rev-vdW-DF2 predicts that the band of the antisymmetric Si-O stretch of O bonded to two Si (the lower in wavenumber of 2 such; 3 modes per cell) on TMS-functionalized SiO₂(101) (α-cristobalite, 2.4 OTMS and 2.4 OH per nm²) (supercell cross-section 1.6 nm²) (remark: such values missed their lab check in r2SCAN+rVV10; one of several forms of this termination) has a harmonic wavenumber (intensity-weighted mean) of 1027 cm-1.
rev-vdW-DF2 gives the band of the symmetric C-H stretch of CH3 bonded to C (one mode per cell) at the reacting site after the step Si-H* + Si(nPr)Cl3 → Si-Si(nPr)Cl2* + HCl on Si(100)-(2×1), with one H on each dimer atom (1.2 nm² cell) (remark: the product may have lower forms) a harmonic wavenumber of 2935 cm-1.